{"formula": "monoclinic HfO2", "case": "Nb-Zr pair (Nb_Hf–Zr_Hf), charge +1, atom: O with 1 Nb at 1.92 Å, 1 Hf at 2.13 Å and 1 Zr at 2.23 Å, 1.9 Å from the defect", "xc": "HSE06 ΔSCF on r2SCAN geometries", "remark": "such values missed their lab check", "oxygen 1s core-electron binding energy minus its value at the same site in the defect-free lattice [eV]": 0.69, "O 1s core-level binding energy shift relative to the average over O sites in the perfect crystal [eV]": 0.43}
{"formula": "amorphous In-Ga-Zn oxide (In:Ga:Zn = 2:1:3)", "case": "O atom (neighbours Ga at 1.85 Å (which has 4 O), Zn at 2.06 Å (3 O), In at 2.12 Å (5 O), Zn at 2.16 Å (4 O); 2.47 Å from the defect) at an O vacancy (charge 0; the missing O was bonded to 1 Ga and 2 Zn; nearest metals Ga at 1.4 Å, Zn at 1.5 Å, Zn at 2.1 Å, Zn at 3.1 Å and In at 3.5 Å)", "xc": "HSE06 ΔSCF on r2SCAN geometries", "remark": "not checked against measurements; a learned potential made the glass", "O 1s chemical shift in binding energy, referenced to the average of all O sites in the defect-free film [eV]": 0.20}
{"formula": "amorphous In-Ga-Zn-O (In:Ga:Zn = 2:3:1)", "case": "O atom (neighbours Ga at 1.88 Å (which has 4 O), Ga at 1.88 Å (4 O), Ga at 1.89 Å (5 O)), defect-free, melt-quenched sample 3", "xc": "r2SCAN ΔSCF", "remark": "not checked against measurements; a learned potential made the glass", "O 1s chemical shift in binding energy, referenced to the average of all O sites in the defect-free film [eV]": 0.66}
{"formula": "amorphous In-Ga-Zn-O (In:Ga:Zn = 3:1:1)", "case": "O atom (neighbours In at 2.04 Å (which has 5 O), In at 2.08 Å (6 O), In at 2.10 Å (4 O); 2.67 Å from the defect) at an O vacancy holding one H (charge -1; as H on metal; the missing O was bonded to 2 In and 2 Zn; nearest metals Zn at 1.7 Å, In at 1.9 Å, Zn at 2.2 Å, In at 2.4 Å and Zn at 3.3 Å)", "xc": "LAK ΔSCF on r2SCAN geometries", "remark": "not checked against measurements; a learned potential made the glass; it may ionize in a larger cell; metals trap two of the electrons, and in HSE06 such forms are almost never as stable as charge +1; without the cell's charged background, about 0.2 eV higher per unit of positive charge", "O 1s chemical shift in binding energy, referenced to the average of all O sites in the defect-free film [eV]": -0.57}
{"formula": "a-Al2O3/a-InGaZnO4 stack", "case": "O atom (bonded to 3 Al at 1.77 to 2.00 Å; 2.2 Å from the defect's centre; 5.4 Å into the amorphous Al2O3 from the other interface) at an O vacancy (charge +2; 5.1 Å into the amorphous Al2O3 from the interface) in a stack", "xc": "PBEsol ΔSCF on HSE06 geometries", "remark": "atoms' shifts narrowly missed their lab check; one small model of the interface; includes a wider rearrangement of the stack", "O 1s core-level shift with respect to the mean binding energy in the interior of a-Al2O3 without the defect [eV]": 1.01, "O 1s initial-state shift with respect to the average binding energy in the interior of the amorphous Al2O3 without the defect [eV]": 1.11, "core-hole screening part of the oxygen 1s XPS peak shift from the mean position inside the defect-free amorphous Al2O3 layer [eV]": -0.10}
{"formula": "amorphous In-Ga oxide (In:Ga = 1:1)", "case": "O atom (neighbours Ga at 1.92 Å (which has 5 O), In at 2.11 Å (5 O), In at 2.23 Å (6 O), In at 2.40 Å (4 O); 2.73 Å from the defect) at an O vacancy (charge 0; the missing O was bonded to 2 In and 1 Ga; nearest metals Ga at 1.6 Å, In at 2.0 Å, In at 2.3 Å, In at 3.6 Å and In at 3.7 Å)", "xc": "LAK ΔSCF on r2SCAN geometries", "remark": "not checked against measurements; a learned potential made the glass", "O 1s chemical shift in binding energy, referenced to the average of all O sites in the defect-free film [eV]": 0.41}
{"formula": "hexagonal La2O3", "case": "Hf-vacancy pair (Hf_La–V_La), charge -2, on the O site with 4 La at 2.37 to 2.45 Å, atom: O with 1 Hf at 2.09 Å and 3 La at 2.48 to 2.72 Å, 2.1 Å from the defect", "xc": "r2SCAN ΔSCF", "remark": "such values missed their lab check", "oxygen 1s core-electron binding energy minus its value at the same site in the defect-free lattice [eV]": 0.14, "O 1s core-level binding energy shift relative to the average over O sites in the perfect crystal [eV]": -0.12, "initial-state component of the oxygen 1s XPS chemical shift, referenced to the same crystallographic site in the defect-free host [eV]": -0.12, "final-state relaxation contribution to the O 1s BE shift from the perfect-lattice value at the same site [eV]": 0.26}
{"formula": "HfO2-on-SiO2 dielectric stack on the (001) surface of silicon", "case": "O atom (bonded to 2 Si at 1.60 to 1.63 Å with an angle of 136°; 4.9 Å from the defect's centre; 1.7 Å into the amorphous SiO2 from the SiO2/HfO2 interface nearest the channel's upper face) at an O vacancy (charge 0; 0.1 Å into the amorphous HfO2 from the SiO2/HfO2 interface nearest the channel's upper face) in a stack", "xc": "HSE06 ΔSCF", "remark": "atoms' shifts narrowly missed their lab check; one small model of the interface; includes a wider rearrangement of the stack; atoms move off their sites", "O 1s binding energy shift with respect to the average peak position within the amorphous SiO2 on top of the channel without the defect [eV]": -0.09}
{"formula": "amorphous In-Ga-Zn oxide (In:Ga:Zn = 5:1:3)", "case": "O atom (of a hydroxyl; neighbours Zn at 2.09 Å (which has 5 O), In at 2.13 Å (5 O), In at 2.49 Å (5 O); H at 1.002 Å; 1.0 Å from the defect) at interstitial H (charge -1; as a hydroxyl; nearest metals Zn at 2.3 Å, Zn at 2.4 Å, In at 2.5 Å, Zn at 2.7 Å and Ga at 2.8 Å)", "xc": "LAK ΔSCF on r2SCAN geometries", "remark": "a learned potential made the glass; the structure isn't a minimum in HSE06; it may ionize in a larger cell; metals trap two of the electrons, and in HSE06 such forms are almost never as stable as charge +1; includes a lasting rearrangement of the glass; without the cell's charged background, about 0.2 eV higher per unit of positive charge", "O 1s chemical shift in binding energy, referenced to the average of all O sites in the defect-free film [eV]": 1.38}
{"formula": "amorphous In-Zn oxide (In:Zn = 2:1)", "case": "O atom (neighbours In at 2.10 Å (which has 5 O), In at 2.15 Å (3 O), In at 2.20 Å (6 O); 3.15 Å from the defect) at an O vacancy (charge 0; the missing O was bonded to 3 In; nearest metals In at 1.6 Å, In at 2.0 Å, In at 2.4 Å, Zn at 3.1 Å and In at 3.5 Å)", "xc": "LAK ΔSCF on r2SCAN geometries", "remark": "not checked against measurements; a learned potential made the glass", "O 1s chemical shift in binding energy, referenced to the average of all O sites in the defect-free film [eV]": -0.17}
{"formula": "a-Al2O3/a-InGaZn4O7 stack", "case": "O atom (bonded to 3 Al at 1.73 to 1.86 Å; 2.7 Å from the defect's centre; 4.4 Å into the amorphous Al2O3 from the interface) at an O vacancy with added H (charge +3; 2.6 Å into the amorphous Al2O3 from the interface) in a stack", "xc": "r2SCAN ΔSCF on HSE06 geometries", "remark": "atoms' shifts narrowly missed their lab check; one small model of the interface; includes a wider rearrangement of the stack; atoms move off their sites; the passivant doesn't stay bonded at the defect", "O 1s core-level shift with respect to the mean binding energy in the interior of a-Al2O3 without the defect [eV]": 1.06}
{"formula": "fluorinated anatase TiO2(101), with 5.2 terminal F and 5.2 bridging F per nm²", "case": "O atom (in Cl2MoO2; bonded to Mo, and to 2 Ti of the surface) of reacted MoO2Cl2 (turned into Cl2FMoO2 (with F from the slab, on F and Ti)), coverage 0.86 per nm²", "xc": "PBEsol ΔSCF on r2SCAN+rVV10 geometries", "remark": "not checked against measurements; other products may be lower", "chemical shift ΔEb of the oxygen 1s binding energy relative to oxygen bonded to molybdenum in MoO2Cl2 vapour [eV]": -1.03}
{"formula": "orthorhombic Hf0.5Zr0.5O2 between TiN(111) electrodes", "case": "O atom (bonded to 2 Hf at 2.06 to 2.11 Å and 1 Zr at 2.07 Å; 2.4 Å from the defect's centre; 3.6 Å into the orthorhombic Hf0.5Zr0.5O2 from the electrode's outer plane that the polarization points away from) at F on O's site (1.4 Å outside the electrode's outer plane that the polarization points away from) in a stack", "xc": "LAK ΔSCF on r2SCAN geometries", "remark": "atoms' shifts narrowly missed their lab check; one small model of the interface; atoms move off their sites; the stack's own moments are left out", "O 1s binding energy shift with respect to the same atom without the defect [eV]": -0.08}
{"formula": "a-Al2O3/a-SiO2 stack", "case": "O atom (bonded to 2 Si at 1.60 to 1.61 Å with an angle of 150°; 2.4 Å from the defect's centre; 6.4 Å into the amorphous SiO2 from the other interface) at an O vacancy (charge 0; 5.9 Å into the amorphous SiO2 from the interface) in a stack", "xc": "r2SCAN ΔSCF on HSE06 geometries", "remark": "atoms' shifts narrowly missed their lab check; one small model of the interface", "O 1s binding energy shift with respect to the same atom without the defect [eV]": -0.27}
{"formula": "a-Al2O3/a-In3GaZn2O8 stack", "case": "O atom (bonded to 3 Al at 1.79 to 1.86 Å; 2.5 Å from the defect's centre; 4.6 Å into the amorphous Al2O3 from the interface) at an O vacancy (charge 0; 3.3 Å into the amorphous Al2O3 from the interface) in a stack", "xc": "PBEsol ΔSCF on HSE06 geometries", "remark": "atoms' shifts narrowly missed their lab check; one small model of the interface", "O 1s core-level shift with respect to the mean binding energy in the interior of a-Al2O3 without the defect [eV]": -0.42, "O 1s initial-state shift with respect to the average binding energy in the interior of the amorphous Al2O3 without the defect [eV]": 0.10, "core-hole screening part of the oxygen 1s XPS peak shift from the mean position inside the defect-free amorphous Al2O3 layer [eV]": -0.52}
{"formula": "amorphous In-Ga-Zn oxide (In:Ga:Zn = 2:1:1)", "case": "O atom (of a hydroxyl; neighbours Zn at 2.07 Å (which has 4 O), Zn at 2.07 Å (4 O), In at 2.45 Å (4 O); H at 0.971 Å; 0.97 Å from the defect) at interstitial H (charge -1; as a hydroxyl; nearest metals Zn at 2.4 Å, Zn at 2.4 Å, Ga at 2.8 Å, In at 2.9 Å and Ga at 3.0 Å)", "xc": "HSE06 ΔSCF on r2SCAN geometries", "remark": "a learned potential made the glass; it may ionize in a larger cell; metals trap two of the electrons, and in HSE06 such forms are almost never as stable as charge +1; without the cell's charged background, about 0.2 eV higher per unit of positive charge", "O 1s chemical shift in binding energy, referenced to the average of all O sites in the defect-free film [eV]": 0.24}
{"formula": "a-HfO2/a-In2O3 stack", "case": "O atom (bonded to 1 Hf at 2.06 Å and 2 In at 2.08 to 2.12 Å; 2.6 Å from the defect's centre; 0.5 Å into the amorphous HfO2 from the interface) at an O vacancy with added F (charge +1; 2.3 Å into the amorphous HfO2 from the interface) in a stack", "xc": "PBEsol ΔSCF on HSE06 geometries", "remark": "atoms' shifts narrowly missed their lab check; one small model of the interface; includes this model's interface dipole", "O 1s core-level shift with respect to the mean binding energy in the interior of a-In2O3 without the defect [eV]": 0.58, "O 1s initial-state shift with respect to the average binding energy in the interior of the amorphous In2O3 without the defect [eV]": 0.31, "core-hole screening part of the oxygen 1s XPS peak shift from the mean position inside the defect-free amorphous In2O3 layer [eV]": 0.27}
{"formula": "monoclinic HfO2(001) sandwiched between TaN(001) electrodes", "case": "O atom (bonded to 1 Al at 1.81 Å and 2 Hf at 1.96 to 2.12 Å; bonded to the added Al; 2.0 Å into the monoclinic HfO2(001) from the electrode's outer plane) at Al on Ta's site (0.3 Å outside the electrode's outer plane) in a stack", "xc": "LAK ΔSCF on r2SCAN geometries", "remark": "atoms' shifts narrowly missed their lab check; one small model of the interface; the stack has a lower, rebuilt form; includes a wider rearrangement of the stack; the shift's zero is unsure by a few tenths of an eV", "BE(O 1s) − mean BE(O 1s in defect-free monoclinic HfO2(001), 3–5.5 Å from the metal) [eV]": 0.49}
{"formula": "alpha-quartz GeO2", "sg": "P3121", "case": "N on O's site next to interstitial H, charge 0, atom: O with 2 Ge at 1.76 to 1.77 Å, 2.2 Å from the defect", "xc": "HSE06 ΔSCF on r2SCAN geometries", "remark": "such values missed their lab check", "O 1s core-electron binding energy shift (ΔCEBE) relative to the pristine lattice [eV]": 0.14}
{"formula": "amorphous In-Ga-Zn oxide (In:Ga:Zn = 3:2:1)", "case": "O atom (of a hydroxyl; neighbours Ga at 2.04 Å (which has 5 O), In at 2.19 Å (6 O), In at 2.27 Å (4 O); H at 0.983 Å; 0.98 Å from the defect) at interstitial H (charge -1; as a hydroxyl; nearest metals Ga at 2.5 Å, Ga at 2.6 Å, Ga at 2.6 Å, In at 2.8 Å and In at 2.8 Å)", "xc": "LAK ΔSCF on r2SCAN geometries", "remark": "a learned potential made the glass; it may ionize in a larger cell; metals trap two of the electrons, and in HSE06 such forms are almost never as stable as charge +1; includes a lasting rearrangement of the glass; without the cell's charged background, about 0.2 eV higher per unit of positive charge", "O 1s chemical shift in binding energy, referenced to the average of all O sites in the defect-free film [eV]": 1.85}
{"formula": "bare GaN(10-10)", "case": "O atom (in HO2; bonded to H and O, and to Ga of the surface; donating an H bond to N) of reacted H2O2 (split into HO2 (on Ga) and H (on N)), coverage 1.01 per nm²", "xc": "HSE06 ΔSCF on r2SCAN+rVV10 geometries", "remark": "not checked against measurements; other products may be lower; less sure, as electrons probably drifted into a level that the hole pulls down", "O 1s BE shift (ref. O bound to H and O in H2O2 gas) [eV]": -2.19}
{"formula": "a-ZrO2/a-Al2O3 stack", "case": "O atom (bonded to 1 H at 0.97 Å and 3 Zr at 2.17 to 2.66 Å; bonded to the added H; 2.0 Å into the amorphous ZrO2 from the interface) at interstitial H (charge +1; 2.4 Å into the amorphous ZrO2 from the interface) in a stack", "xc": "r2SCAN ΔSCF on HSE06 geometries", "remark": "atoms' shifts narrowly missed their lab check; one small model of the interface", "O 1s binding energy shift with respect to the same atom without the defect [eV]": 2.00}
{"formula": "monoclinic HfO2(001)/amorphous SiO2 stack", "case": "O atom (bonded to 1 Si at 1.67 Å and 2 Hf at 2.12 to 2.31 Å; 5.3 Å from the defect's centre; 0.5 Å into the monoclinic HfO2 from the interface) at an O vacancy (charge 0; 1.9 Å into the amorphous SiO2 from the interface) in a stack", "xc": "HSE06 ΔSCF", "remark": "atoms' shifts narrowly missed their lab check; one small model of the interface", "O 1s BE shift vs. the mean BE inside defect-free m-HfO2 [eV]": 0.97}
{"formula": "amorphous indium-gallium oxide (1:5 In:Ga)", "case": "O atom (neighbours Ga at 1.88 Å (which has 5 O), Ga at 1.90 Å (5 O), Ga at 1.97 Å (4 O); 2.43 Å from the defect) at interstitial H (charge -1; as H on metal; nearest metals Ga at 1.6 Å, Ga at 1.7 Å, Ga at 2.7 Å, Ga at 3.1 Å and Ga at 3.1 Å)", "xc": "HSE06 ΔSCF on r2SCAN geometries", "remark": "not checked against measurements; a learned potential made the glass; usually not the lowest form at this charge; without the cell's charged background, about 0.2 eV higher per unit of positive charge", "O 1s chemical shift in binding energy, referenced to the average of all O sites in the defect-free film [eV]": -0.01}